First-principles data

Formula; System; Method; Remark; Calculated harmonic O-H stretch frequency [cm-1]; O–H bond distance [Å]; Bader charge on H [e]
interstitial hydrogen in amorphous InGaZnO₄; charge -1, hydroxyl O bonded to Ga at 2.15 Å and In at 2.30 and 2.40 Å, next O at 2.18 Å from H; DFT-r2SCAN; "a learned potential made the glass; this method's wavenumbers just missed their lab check"; 3628; 0.973; 0.58